Simulation summary

TaTi2C2N(10-10) surface (space group P63/mmc); r2SCAN; surface energy 2.3 J/m²
Ti6Na2O11 (space group C2/m); r2SCAN; largest atomic moment 0.41 μB; magnetisation 0.00 T; lead of parallel spins over the best other order -21 meV per magnetic atom